Calculated properties

| compound | space group | method | result |
|---|---|---|---|
| monoclinic Sr$_2$BaCd$_3$Pb$_2$Te$_8$ | C2/m, #12 | SevenNet-l3i5 (machine-learned potential) | G$_{VRH}$ 10.98 GPa; Young's modulus (Voigt–Reuss–Hill average) 29.82 GPa; highest Gamma-point phonon wavenumber of the calculated cell 119.6 cm⁻¹; Voigt-Reuss-Hill Poisson ratio ν$_{VRH}$ 0.357; speed of sound (longitudinal, polycrystalline) 2.816 km/s; S-wave velocity of the polycrystalline material 1.327 km/s |
| BeZnSe2 | Pmc21 | GGA-PBEsol | G$_{VRH}$ 37.81 GPa; Young's modulus (Voigt–Reuss–Hill average) 96.46 GPa; Voigt-Reuss-Hill Poisson ratio ν$_{VRH}$ 0.276; speed of sound (longitudinal, polycrystalline) 4.971 km/s; S-wave velocity of the polycrystalline material 2.767 km/s; θ$_D$ from the mean sound velocity 340.7 K |
| monoclinic ZrS$_2$I$_2$ | C2/m, #12 | MACE-MPA-0+D3(BJ) (machine-learned potential) | G$_{VRH}$ 9.06 GPa; Young's modulus (Voigt–Reuss–Hill average) 23.24 GPa; Voigt-Reuss-Hill Poisson ratio ν$_{VRH}$ 0.283 |
| Ti2TaC2N | P-3m1 | MACE-MPA-0 (machine-learned potential) | G$_{VRH}$ 190.2 GPa; Young's modulus (Voigt–Reuss–Hill average) 472.5 GPa; C11 578.7 GPa; C12 185.3 GPa; C13 177.5 GPa; C33 511.9 GPa |
| tetragonal Ag$_8$Al | I4/mmm, #139 | EAM (force field) | G$_{VRH}$ 29.81 GPa; Young's modulus (Voigt–Reuss–Hill average) 81.35 GPa; C11 151.3 GPa; C12 60.06 GPa; C13 88.77 GPa; C33 121.6 GPa |
| tetragonal Sr$_2$ScO$_3$F | P4/nmm, #129 | SevenNet-0 (machine-learned potential) | G$_{VRH}$ 41.49 GPa; Young's modulus (Voigt–Reuss–Hill average) 108.1 GPa; C11 147.8 GPa; C12 61.51 GPa; C13 61.71 GPa; C33 153.6 GPa |
| tetragonal Ti$_2$Co$_2$Cu | P4/mbm, #127 | PET-OMat-S (machine-learned potential) | G$_{VRH}$ 52.54 GPa; Young's modulus (Voigt–Reuss–Hill average) 141.5 GPa; C11 206.4 GPa; C12 128.0 GPa; C13 122.7 GPa; C33 221.6 GPa |
| LaPd2GeSb | P4/nmm | PET-OMat-S (machine-learned potential) | G$_{VRH}$ 29.89 GPa; Young's modulus (Voigt–Reuss–Hill average) 81.34 GPa; C11 136.8 GPa; C12 65.06 GPa; C13 82.76 GPa; C33 143.4 GPa |